First-principles data

Q: What does DFT (LDA) give for Ge7S2SeTe4 (Cm, monoclinic)?
A: The calculated largest gap near E_F is 0.242 eV and the calculated E_gap (HOMO-LUMO) is 0.242 eV.

Q: What does HSE06+D3(BJ) give for WMoSe2Te2 (Pmm2, orthorhombic)?
A: The calculated largest gap near E_F is 1.151 eV and the calculated E_gap (HOMO-LUMO) is 1.151 eV.

Q: What does DFT (r2SCAN) give for the point defect Sn_Ge (3-fold site) in ZrGe2N4 (R3m, rhombohedral) (1 in 8)?
A: The calculated largest gap near E_F is 1.310 eV and the calculated E_gap (HOMO-LUMO) is 1.310 eV.

Q: What does hybrid DFT (HSE06) give for the point defect Vac_Y^× in YAgZrS4 (Imma, orthorhombic) (28-atom cell)?
A: The calculated largest gap near E_F is 1.399 eV and the calculated E_gap (HOMO-LUMO) is 0.000 eV.

Q: What does hybrid DFT (HSE06) give for CaGeP2O8 (C2/c, monoclinic)?
A: The calculated largest gap near E_F is 6.449 eV and the calculated E_gap (HOMO-LUMO) is 6.449 eV.

Q: What does hybrid DFT (HSE06) give for the point defect N_O (4-fold site) in KSbP2O8 (R-3, rhombohedral) (1 in 32) (remark: doubtful)?
A: The calculated largest gap near E_F is 2.095 eV.

Q: What does HSE06@PBE give for a neutral Cd interstitial in Cd3HgSe4 (Pm) (under -1.2% of biaxial strain in the (100) plane ({0001} on the underlying hexagonal axes), 32-atom cell) (remark: doubtful: a label or description may not fit the structure that was computed)?
A: The calculated largest gap near E_F is 1.169 eV and the calculated E_gap (HOMO-LUMO) is 1.169 eV.

Task: estimate the HSE12 result for the point defect He_i^× in GeC (P63/mmc, hexagonal) (36-atom cell).
Answer: calculated largest gap near E_F 1.204 eV and calculated E_gap (HOMO-LUMO) 1.204 eV

Q: What does PBEsol0 give for Hg5ZnS6 (P3m1, trigonal)?
A: The calculated largest gap near E_F is 1.163 eV and the calculated E_gap (HOMO-LUMO) is 1.163 eV.

Task: estimate the rev-vdW-DF2 result for Ga substituting for Be in Be2Ge2P3As (C2) (1 in 8).
Answer: calculated largest gap near E_F 0.799 eV and calculated E_gap (HOMO-LUMO) 0.000 eV

Q: What does hybrid DFT (HSE06) give for the point defect La_Ca (8-fold site) in Ca3C3Cl2 (Cmcm, orthorhombic) (1 in 12)?
A: The calculated largest gap near E_F is 1.552 eV and the calculated E_gap (HOMO-LUMO) is 0.000 eV.

Task: estimate the DD-r²SCANH result for the point defect Ga_Mg in MgZn4S4Se (Imm2, orthorhombic) (1 in 5).
Answer: calculated largest gap near E_F 2.372 eV, calculated E_gap (HOMO-LUMO) 0.995 eV, total spin moment m_s of the cell 1 μB and largest local magnetic moment (spin contribution) 0.281 μB

Task: estimate the HSE06+D3(BJ) result for ordered GaTe0.5S0.5 (Cm, monoclinic).
Answer: calculated largest gap near E_F 2.004 eV and calculated E_gap (HOMO-LUMO) 2.004 eV

Task: estimate the hybrid DFT (HSE06) result for the point defect Ba_Rb in CsRbAuCl (R3m, rhombohedral) (1 in 7).
Answer: calculated largest gap near E_F 3.212 eV and calculated E_gap (HOMO-LUMO) 0.000 eV

Task: estimate the GW (G₀W₀@r²SCAN) result for the point defect O_i^× in NaCd2GaO4 (I-42m, tetragonal) (40-atom cell).
Answer: calculated largest gap near E_F 1.645 eV and calculated E_gap (HOMO-LUMO) 1.645 eV

Task: estimate the DFT (PBEsol) result for the point defect Vac_Te^× in KScSeTe (R3m, rhombohedral) (28-atom cell) (remark: doubtful: the moment doesn't fit the electron count, so bands are partly filled on this k-mesh).
Answer: calculated largest gap near E_F 1.140 eV and calculated E_gap (HOMO-LUMO) 0.000 eV